Simulation summary

When the band of the O-H stretch of weakly hydrogen-bonded OH bonded to Si (the lower in wavenumber of 2 such; 4 modes per cell) at the reacting site after the step O-SiMe3* + BCl3 → O-BCl2* + SiMe3Cl (earlier: SiMe3(NMe2) binds at O-H and loses NMe2 as HNMe2) on α-cristobalite SiO2(101) with 4.9 single silanols per nm² (1.6 nm² cell) is calculated with DFT (PBEsol) (remark: not checked against measurements; the product may have lower forms; rough, from few k-points), the integrated IR absorption intensity per cell, summed over both in-plane polarisations is 1500 km/mol.
When the band of the rock of SiH3 bonded to Si (2 modes per cell) at the reacting site after the step SiH4(g) → SiH3* + H* (at the two atoms of one dimer (bare Si and bare Si)) on pristine Si(001)(2×1) (cell area 2.4 nm²) is calculated with r2SCAN+rVV10 (remark: not checked against measurements; the product may have lower forms), the infrared intensity I⊥ (per cell, field perpendicular to the surface plane) is 1.2 km/mol.
We ran rev-vdW-DF2 on the band of the less bonded N-H stretch of hydrogen-bonded NH2 bonded to Hf and Si (one mode per cell) at the reacting site after the step N-H* + HfCl4 → N-HfCl3* + HCl on β-Si3N4(0001) functionalized with NH2 at 6.0/nm² and NH at 6.0/nm² (cell area 1.5 nm²) (remark: not checked against measurements; the product may have lower forms) and found that its infrared intensity I⊥ (per cell, field perpendicular to the surface plane) is 0.3 km/mol.